DFT results

Calculations on FeIrPtV (Pmmm) with r2SCAN meta-GGA yield a vanadium electric field gradient (EFG) asymmetry parameter of 0.14 and an iron electric field gradient (EFG) asymmetry parameter of 0.06. With r2SCAN meta-GGA, we obtain for FePt₉Sn₂ (P4/mmm) an iron electric field gradient (EFG) asymmetry parameter of 0.03. Calculations on PtRhRu (Imm2) with r2SCAN meta-GGA yield a ruthenium electric field gradient (EFG) asymmetry parameter of 0.40 and a rhodium electric field gradient (EFG) asymmetry parameter of 0.25. With r2SCAN meta-GGA, we obtain for La₃Ni (Cmcm) a nickel electric field gradient (EFG) asymmetry parameter of 0.19.